Simulation summary

TaFe (space group Pm-3m, no. 221), (110) facet, 6.4 Å thick by GGA-PBEsol -> density of states within about 0.2 eV of the Fermi level 0.751 states/eV per atom, spin polarisation near the Fermi level 9.89 %, largest spin moment on one atom 0.599 μB, magnetocrystalline anisotropy (positive for an easy axis) 0.037 meV/atom, magnetocrystalline anisotropy per area of the film (positive for an easy axis) 0.278 mJ/m², orbital moment of the most magnetic element 0.006 μB
Sc₃Ir₂Co (space group Cmmm, no. 65), (010) facet, 20.1 Å thick by HSE -> density of states within about 0.2 eV of the Fermi level 0.262 states/eV per atom, spin polarisation near the Fermi level 22.10 %, largest spin moment on one atom 1.823 μB
CaPtCuGa₂ (space group P4/nmm, no. 129) by GGA-PBEsol -> density of states within about 0.2 eV of the Fermi level 0.412 states/eV per atom
SrCu₃ (space group P6₃/mmc, no. 194) by HSE -> density of states within about 0.2 eV of the Fermi level 0.321 states/eV per atom
Au₆Cu₃Ga₂ (space group P-1, no. 2), (100) facet, 9.1 Å thick by HSE (remark: doubtful) -> density of states within about 0.2 eV of the Fermi level 0.258 states/eV per atom
TiCoPtGa, (100)-oriented film, with a thickness of about 10 Å by r²SCAN -> density of states within about 0.2 eV of the Fermi level 0.687 states/eV per atom
Fe₆Ga (space group R-3m, no. 166), (0001) facet, 5.7 Å thick by HISS (remark: doubtful: the cells may be in different spin or electronic states, so their differences needn't come from the stated change) -> density of states within about 0.2 eV of the Fermi level 0.260 states/eV per atom, spin polarisation near the Fermi level 6.96 %, largest spin moment on one atom 3.394 μB
MnFeNiGa (space group F-43m), (110) surface, 8.0 Å film by HSE -> density of states within about 0.2 eV of the Fermi level 0.142 states/eV per atom, spin polarisation near the Fermi level 86.92 %, largest spin moment on one atom 4.024 μB
Mg₄Au₃Cu (space group R-3m, no. 166) by GGA-PBEsol -> density of states within about 0.2 eV of the Fermi level 0.284 states/eV per atom, shear modulus (Hill average) 31.73 GPa, Young's modulus (Hill average) 85.02 GPa, elastic constant C11 153.8 GPa, elastic constant C12 63.63 GPa, elastic constant C13 48.91 GPa
Ir3Pt (space group I4/mmm), (100) surface, 5.8 Å film by vdW-DF2 -> density of states within about 0.2 eV of the Fermi level 1.370 states/eV per atom
PdNiIn3 (space group P-3m1), (10-10) surface, 3.8 Å film by GGA-PBEsol (remark: doubtful) -> density of states within about 0.2 eV of the Fermi level 0.793 states/eV per atom
Ta4PtNi (space group P4/mcc), (101) surface, 7.8 Å film by r²SCAN -> density of states within about 0.2 eV of the Fermi level 0.865 states/eV per atom
MnCuGa, (11-20) film, about 8 Å thick by r²SCAN -> density of states within about 0.2 eV of the Fermi level 0.521 states/eV per atom, spin polarisation near the Fermi level -44.44 %, largest spin moment on one atom 3.974 μB
SnGe5 (space group P21/m), (001) surface, 10.1 Å film, hydrogen-capped by rev-vdW-DF2 -> density of states within about 0.2 eV of the Fermi level 0.025 states/eV per atom, surface energy relative to the bulk and H2 molecules 0.452 J/m²
Ni₂PTe₂ (space group P6₃/mmc, no. 194) by rVV10 -> density of states within about 0.2 eV of the Fermi level 0.639 states/eV per atom, shear modulus (Hill average) 8.35 GPa, Young's modulus (Hill average) 23.54 GPa, elastic constant C11 79.56 GPa, elastic constant C12 50.31 GPa, elastic constant C13 39.46 GPa
Ba₂Ag (space group I4/mmm, no. 139), (100) facet, 12.2 Å thick by HSEsol+SOC -> density of states within about 0.2 eV of the Fermi level 0.798 states/eV per atom
CaScCu2Ge2 (space group P-3m1), (11-20) surface, 4.2 Å film by HSE -> density of states within about 0.2 eV of the Fermi level 0.392 states/eV per atom
Ca₄Mg (space group I4/m, no. 87), (110) facet, 13.6 Å thick by LDA -> density of states within about 0.2 eV of the Fermi level 1.409 states/eV per atom
BaRhIn₂, (001)-oriented film, with a thickness of about 8 Å by LDA -> density of states within about 0.2 eV of the Fermi level 0.535 states/eV per atom
ScAu₈Ga₂ (space group P-1, no. 2), (001) facet, 14.8 Å thick by HSE -> density of states within about 0.2 eV of the Fermi level 0.266 states/eV per atom
Hf₃Zn₂In (space group P4/mmm, no. 123), (110) facet, 8.5 Å thick by GGA-PBEsol -> density of states within about 0.2 eV of the Fermi level 0.873 states/eV per atom
In3Se4 (space group C2/m), (110) surface, 11.4 Å film by HISS -> density of states within about 0.2 eV of the Fermi level 0.205 states/eV per atom
TiRu₅Si₄ (space group P4/mmm, no. 123), (101) facet, 5.8 Å thick by HISS -> density of states within about 0.2 eV of the Fermi level 0.346 states/eV per atom
MnP-type zirconium monotelluride, (110) facet, 10.0 Å thick by r2SCAN+D3(BJ)-ATM+SOC -> density of states within about 0.2 eV of the Fermi level 0.676 states/eV per atom
BaAu (space group Pnma), (100) surface, 8.3 Å film by rMS-RPBEl -> density of states within about 0.2 eV of the Fermi level 0.755 states/eV per atom
chromium monogermanide (CrGe), (10-10)-oriented film, with a thickness of about 12 Å by r²SCAN -> density of states within about 0.2 eV of the Fermi level 0.843 states/eV per atom
Ru₂CoCuAl₂ (space group P4/mmm, no. 123) by r²SCAN -> density of states within about 0.2 eV of the Fermi level 1.003 states/eV per atom
BaLaAu₄, (11-20)-oriented film, ≈7-Å-thick layer, indices in the ordered crystal's lattice basis by AM05 (remark: doubtful) -> density of states within about 0.2 eV of the Fermi level 0.514 states/eV per atom
WMn₂Ga (space group Fm-3m, no. 225), (110) facet, 8.3 Å thick by GGA-PBEsol -> density of states within about 0.2 eV of the Fermi level 0.805 states/eV per atom, spin polarisation near the Fermi level -16.94 %, largest spin moment on one atom 2.055 μB
Ba₂CaTaO₆ (space group C2/m, no. 12) by r²SCAN -> density of states within about 0.2 eV of the Fermi level 0.941 states/eV per atom
HfZr₂TiTe₈ (space group P2/m, no. 10), atomically thin sheet, 1-layer slab by rev-vdW-DF2 (remark: doubtful) -> density of states within about 0.2 eV of the Fermi level 0.269 states/eV per atom
Pt₂Ag₃ (space group I4/mmm, no. 139) by GGA-PBEsol -> density of states within about 0.2 eV of the Fermi level 0.497 states/eV per atom, shear modulus (Hill average) 46.58 GPa, Young's modulus (Hill average) 128.3 GPa, elastic constant C11 281.1 GPa, elastic constant C12 109.5 GPa, elastic constant C13 147.8 GPa